DFT results

Boltzmann equation in r2SCAN+rVV10 run on NdBi2O4Cl (#123), temperature: 300 finished: orientation-averaged phonon thermal conductivity at 300 K from r²SCAN Boltzmann transport calculations = 7.25 W m⁻¹ K⁻¹, r2SCAN BTE phonon thermal conductivity κph in the direction of poorest heat conduction at 300 K = 1.58 W m⁻¹ K⁻¹, anisotropy factor κ_lat(max)/κ_lat(min) at T = 300 K from the BTE with the r2SCAN meta-GGA = 6.40, mean relative phonon linewidth at 300 K (BTE, r2SCAN) = 2.6 %, relative coherence contribution to the lattice thermal conductivity at 300 K (BTE, r2SCAN) = 3 %